Computed values

MgIn2O4 (Cm) was studied in r2SCAN, where its E_f equals -2.1 eV atom⁻¹.
Y3FePt12 (P4/mmm) was studied in r2SCAN, where its max. atomic-sphere spin moment m_s equals 3.64 μ_B.
BaPtO3 (C2/m) was studied in r2SCAN, where its volume equals 15 A^3/atom.
CmAuAl4Ge2 (R-3m) was studied in r2SCAN, where its DOS at the Fermi level equals 0.18 per eV per atom.